Computed values

1. double perovskite Sr₂AlNbO₆, +0.5% biaxial strain in the (110) plane: hybrid DFT (HSE06) calculated lowest direct bandgap 4.467 eV
2. CaMgSbH (space group P4/nmm): PET-OMAD-S (machine-learned potential) (remark: without LO-TO splitting) maximum zone-center phonon frequency (no LO-TO splitting) 794 cm^-1
3. CuAgZn₂ (space group Fm3̄m): DFT (r2SCAN) calculated density 8.937 g/cc, average nearest-neighbor distance ⟨dNN⟩ 2.632 Å, cell parameter a 6.078 Å, mean distance d_avg of the 8 nearest atoms from the Cu site 2.632 Å
4. CsAgSnCl₆ (space group P312): DFT-PBEsol lowest optical phonon frequency at Γ (imaginary shown as negative) 21.17 cm^-1